Computed values

| Formula | Symmetry | Case | Method | Remark | Result |
|---|---|---|---|---|---|
| Sc2PN | P4/mmm, tetragonal | at 3 GPa | GGA-PBEsol | - | lowest ω_opt(Γ) (< 0 if imaginary) -148.2 1/cm |
| CdHg3S2Te2 | Amm2, orthorhombic | - | r²SCAN | - | lowest ω_opt(Γ) (< 0 if imaginary) 14.78 1/cm |
| L12 Ni3Fe | - | +2.4% biaxial strain in (001), no Poisson relaxation | HSE | - | lowest ω_opt(Γ) (< 0 if imaginary) 190.1 1/cm |
| ordered Si1.5Ge1.5N4 | R-3m, rhombohedral | - | GGA-PBEsol | - | lowest ω_opt(Γ) (< 0 if imaginary) 144.9 1/cm; mean clamped-ion dielectric constant 6.103; κl,avg (300 K) 47.37 W/mK; κL (⊥ c, 300 K) 47.00 W/mK; κph ∥ c at 300 K 48.12 W/mK; directionally averaged lattice thermal conductivity at 300 K without isotope scattering 50.20 W/mK |
| NiAg2Sn2 | P-6m2, hexagonal | - | HSE | - | lowest ω_opt(Γ) (< 0 if imaginary) 72.69 1/cm |
| GaBNAs | P-6m2, hexagonal | - | MACE-MPA-0+D3(BJ) (machine-learned potential) | doubtful: it relaxed to a cell whose proportions differ from the given one's by over 8% | lowest ω_opt(Γ) (< 0 if imaginary) -195.6 1/cm |
| FrOsF6 | R-3m, rhombohedral | +2% biaxial strain parallel to (10-10) | r²SCAN | - | lowest ω_opt(Γ) (< 0 if imaginary) -30.48 1/cm |
| Cd2Hg2ZnSe5 | R3m, rhombohedral | +2.4% biaxial strain in (10-10), no Poisson relaxation | PET-OMat-S (machine-learned potential) | - | lowest ω_opt(Γ) (< 0 if imaginary) 21.95 1/cm |
| GeBi4Te7 | P-3m1, trigonal | -2.4% [11-20] uniaxial strain | DFT-LDA | - | lowest ω_opt(Γ) (< 0 if imaginary) 18.62 1/cm |
| Pb2ZnSnTe4 | R-3m, rhombohedral | - | GGA-PBEsol | - | lowest ω_opt(Γ) (< 0 if imaginary) 20.76 1/cm |
| Cs3F2Br | P-3m1 | - | r²SCAN | - | lowest ω_opt(Γ) (< 0 if imaginary) 40.81 1/cm; mean clamped-ion dielectric constant 2.430; long-wavelength index of refraction (isotropic average) 1.559; optical birefringence (extraordinary minus ordinary) 0.016 |
| Cs2Cd2SSe2 | C2/m | +2% biaxial strain in the (100) plane, other dimensions held | r²SCAN | - | lowest ω_opt(Γ) (< 0 if imaginary) 28.54 1/cm |
| CrB2 | R-3m, rhombohedral | at the lattice parameters of MoB2 | GGA-PBEsol | - | lowest ω_opt(Γ) (< 0 if imaginary) 202.8 1/cm |
| Cu2CdTiS2Se2 | Fmm2, orthorhombic | at the lattice parameters of Cu2ZnTiS2Se2 | GGA-PBEsol | - | lowest ω_opt(Γ) (< 0 if imaginary) 31.00 1/cm |
| Heusler VNi2Sn | - | - | r²SCAN | - | lowest ω_opt(Γ) (< 0 if imaginary) 96.36 1/cm |
| ordered Mg0.5Cd0.5O | Pmmn, orthorhombic | - | GGA-PBEsol | - | lowest ω_opt(Γ) (< 0 if imaginary) 93.99 1/cm; mean clamped-ion dielectric constant 4.826; κl,avg (300 K) 6.669 W/mK; directionally averaged lattice thermal conductivity at 300 K without isotope scattering 6.727 W/mK; long-wavelength index of refraction (isotropic average) 2.197 |
| rhombohedral GeTe | - | -0.5% [1-100] uniaxial strain | HSE | - | lowest ω_opt(Γ) (< 0 if imaginary) 106.9 1/cm |
| 211 MAX phase V2AlC | - | -3% [11-20] uniaxial strain | optB88-vdW | - | lowest ω_opt(Γ) (< 0 if imaginary) 106.1 1/cm |
| TiRu2Pt2Al3 | P4mm, tetragonal | - | GGA-PBEsol | - | lowest ω_opt(Γ) (< 0 if imaginary) 72.27 1/cm |
| VNIF3 | P-1, triclinic | - | rVV10 | - | lowest ω_opt(Γ) (< 0 if imaginary) 49.60 1/cm |
| K4Be4AsP3 | Imm2, orthorhombic | - | r²SCAN | - | lowest ω_opt(Γ) (< 0 if imaginary) 82.13 1/cm |
| thortveitite-type In2Ge2O7 | - | +1% biaxial strain parallel to (001) | GGA-PBEsol | - | lowest ω_opt(Γ) (< 0 if imaginary) -50.82 1/cm; mean clamped-ion dielectric constant 4.024; long-wavelength index of refraction (isotropic average) 2.006 |
| PtRh2Cd | Cmmm | on the lattice of PtRh2Zn | HSE | - | lowest ω_opt(Γ) (< 0 if imaginary) 80.77 1/cm |
| Ca2SF2 | P-3m1 | - | GGA-PBEsol | - | lowest ω_opt(Γ) (< 0 if imaginary) 155.4 1/cm; mean clamped-ion dielectric constant 3.450; long-wavelength index of refraction (isotropic average) 1.857; optical birefringence (extraordinary minus ordinary) -0.100 |
| fluorite-type CoSi2 | Fm-3m, cubic | - | GFN1-xTB (tight binding) | - | lowest ω_opt(Γ) (< 0 if imaginary) 307.5 1/cm |
| H4SnNCl3 | R3 | - | r2SCAN+D3(BJ) | - | lowest ω_opt(Γ) (< 0 if imaginary) 42.46 1/cm |
| In2GaPAs2 | I-4m2, tetragonal | - | PET-MAD-S 1.6 (machine-learned potential) | - | lowest ω_opt(Γ) (< 0 if imaginary) 62.58 1/cm; κl,avg (300 K) 22.39 W/mK; κL (⊥ c, 300 K) 24.27 W/mK; κph ∥ c at 300 K 18.63 W/mK; directionally averaged lattice thermal conductivity at 300 K without isotope scattering 22.50 W/mK |
| Ag2GeSiS4 | Fmm2, orthorhombic | - | r²SCAN | - | lowest ω_opt(Γ) (< 0 if imaginary) 29.46 1/cm |
| 2H-ScCuO2 | P6_3/mmc, hexagonal | +1% [0001] uniaxial strain | GGA-PBEsol | - | lowest ω_opt(Γ) (< 0 if imaginary) 55.01 1/cm; mean clamped-ion dielectric constant 6.108; long-wavelength index of refraction (isotropic average) 2.471; optical birefringence (extraordinary minus ordinary) -0.157 |
| Ba2CaWO6 | C2/m | -2% uniaxial strain along [001] | GGA-PBEsol | - | lowest ω_opt(Γ) (< 0 if imaginary) -40.43 1/cm; mean clamped-ion dielectric constant 4.594; long-wavelength index of refraction (isotropic average) 2.143 |
| BaNiSnGe2 | I4mm, tetragonal | - | MACE-MPA-0 (machine-learned potential) | - | lowest ω_opt(Γ) (< 0 if imaginary) 80.72 1/cm |
| defect chalcopyrite CdGa2S4 | - | - | GGA-PBEsol | - | lowest ω_opt(Γ) (< 0 if imaginary) 81.56 1/cm |